Task: estimate the r2SCAN result for an O atom (bonded to 4 In; 2.82 Å from the defect) at an O vacancy holding two H (charge 0; as two H on metals; the missing O was bonded to 4 In; nearest metals In at 2.0 Å, In at 2.2 Å, In at 2.3 Å, In at 2.6 Å and In at 3.7 Å) in glassy In2O3 (remark: such values missed their lab check; a learned potential made the glass).
Answer: C_Q(¹⁷O) 1.98 MHz and asymmetry parameter η of the electric field gradient tensor 0.75

Task: estimate the r2SCAN+rVV10 result for the reaction PH3(g) → PH2* + H* (dissociative adsorption) at the two atoms of one dimer (bare Si and bare Si) on clean silicon (001) surface with a 2×1 reconstruction (2.36 nm² cell) (remark: this method missed its lab check on barriers).
Answer: barrier height referenced to the adsorbed state 0.71 eV, saddle-point energy relative to the separated reactants -0.59 eV and reverse barrier 1.80 eV

Q: What does HSE06 give for Y_Hf in monoclinic hafnium oxide (charge +1, spin 1, about C1 symmetry, nucleus: Y with 7 O at 2.17 to 2.36 Å, part of the defect, 2.36 Å from the atom with the most spin) (remark: a lower, rearranged state exists; the isotropic part lacks core polarization)?
A: The ⁸⁹Y hyperfine A-tensor eigenvalue of smallest magnitude is 0.18 MHz, the intermediate-magnitude principal component of A(⁸⁹Y) is 0.40 MHz and the largest-magnitude principal component of A(⁸⁹Y) is -2.24 MHz.

Task: estimate the PBEsol result for the Cu(111)/Si-terminated 3C-SiC(111) coincidence interface containing Zr (one solute atom per 0.72 nm², matched at 13:9 surface cells, rotated by 13.9°, SiC strained by -1.4% and -1.4%) (remark: not checked against measurements; an idealized interface, with no sites tried inside the SiC).
Answer: energy change on moving the solute from a substitutional site in bulk Cu to the most stable segregation site -1.01 eV

Task: estimate the B2GP-PLYP-D3(BJ)//ωB97X-D3(BJ) result for the gas-phase dissociative ionization e⁻ + TiCpBr2 → TiBr2⁺ + Cp + 2 e⁻ (remark: not checked against measurements).
Answer: 0 K thermochemical threshold energy 12.12 eV

Q: What does transition-state theory on r2SCAN-D4//ωB97M-V give for the gas-phase reaction WOBr4 + NH3 → WOBr3(NH2) + HBr (remark: not checked against measurements; the program warned about an electronic state; the barrier from the reactants' complex may be much higher)?
A: The lg(k′/s⁻¹) at 200 °C and 100 Pa coreactant partial pressure, pseudo-first-order is -2.8, the lg(k′/s⁻¹) at 300 °C and 100 Pa coreactant partial pressure, pseudo-first-order is -1.9 and the lg(k′/s⁻¹) at 400 °C and 100 Pa coreactant partial pressure, pseudo-first-order is -1.2.

Q: What does HSE06 give for interstitial oxygen in a stack of amorphous HfO2 sandwiched between TaN(001) electrodes with 4.8 more O atoms per nm² (1.9 Å from the electrode's outer plane at interface 2, 8.0×10¹³ per cm²) (remark: one site in one model; includes a wider rearrangement of the stack; only its sign was checked against measurements)?
A: The ΔΦe, positive for increasing effective work function is 0.15 eV.

Task: estimate the detailed balance with unit sticking on optB88-vdW//rev-vdW-DF2 result for surface-bound SiF3N(CH3)2 on silicon-terminated tetragonal WSi2(112) (remark: the same calculation in rev-vdW-DF2 missed its lab check on binding energies).
Answer: log10 k_des(200 °C) in s⁻¹ 9.3, log10 k_des(300 °C) in s⁻¹ 10.7 and log10 k_des(400 °C) in s⁻¹ 11.7

Q: What does optB88-vdW//r2SCAN+rVV10 give for the reaction O-H* + TiCl4 → O-TiCl3* + HCl at a full inhibitor layer of acetic acid (bound by AcOH + OH* → C2H3O2* + H2O; 4.1 per nm²), less one molecule per cell, on amorphous TiO2 with 4.1 OH per nm² (1.46 nm² cell) (remark: not checked against measurements; one patch of a glass that a learned potential made)?
A: The ETS − E(separated reactants) is -0.51 eV, the surface reaction barrier starting from the adsorbed state is 0.32 eV, the shift of the transition-state energy by the inhibitor, inhibited less uninhibited surface, each at its best site is 0.49 eV, the reaction energy from the separated reactants to the adsorbed products is -0.93 eV and the overall energy change of reaction from isolated reactants to isolated products is -0.56 eV.

Q: What does r2SCAN give for the Σ13 (320)[001] symmetric tilt grain boundary in CsCl-type RhAl?
A: The d_min(Al-Al) is 2.59 Å, the shortest Al–Rh interatomic distance is 2.47 Å and the d_min(Rh-Rh) is 2.62 Å.

Q: What does PBE0-D3(BJ) on r2SCAN+rVV10 geometries give for one He atom in Si4O5N2 with an amorphous structure (at one cell's lowest site, centred 2.86 Å from the nearest atom of the undisturbed glass, closest contact He to O 2.87 Å) (remark: not checked against measurements; a learned potential made the glass)?
A: The incorporation energy relative to the isolated gas species (negative if bound) is -0.04 eV.

Q: What does rev-vdW-DF2 give for the elementary step Al(C2H5)2F* → Al(C2H5)F* + C2H5* on NiAl(110) with mixed Al/Ni termination (remark: this method puts whole depositions too far uphill)?
A: The reaction energy with each species adsorbed separately is 0.09 eV.

Task: estimate the r2SCAN+rVV10//rev-vdW-DF2 result for BHBr* dissociation to BBr* + H* at the (110) surface of tungsten (remark: not checked against measurements).
Answer: reaction energy with each species adsorbed separately -0.19 eV

Task: estimate the HSE06 (partly with r2SCAN force constants) + T-matrix and Boltzmann transport result for As on Ga's site in ZnInGaO4 (space group R3m) (ordered model, charge +2, no free-carrier scattering, 1e20 defects/cm³, averaged over directions) (remark: the same calculation in r2SCAN missed its lab check on dopants that give free carriers; the real, disordered material conducts heat much less well).
Answer: lattice thermal conductivity κL at 300 K in the mass-only approximation for defect scattering 25.4 W/(m·K)

Task: estimate the PBEsol + Boltzmann transport with a constant relaxation time result for B2 MgAu (space group Pm-3m) (r2SCAN structure) (remark: the same calculation in r2SCAN missed its lab check on Hall coefficients for a constant mean free path).
Answer: ordinary low-field Hall coefficient RH at 295 K (negative for electrons) -0.595 ×10⁻¹⁰ m³/C

Task: estimate the harmonic transition-state theory on RPBE//rev-vdW-DF2 result for the reaction Ti(C2H5)Cl3* → TiCl3* + C2H5* on Al-terminated γ-TiAl(110) (remark: may include the slab's own magnetism).
Answer: log10 of the reverse rate coefficient in s⁻¹ per surface site at 300 °C, for unit coverages of the reacting species 7.6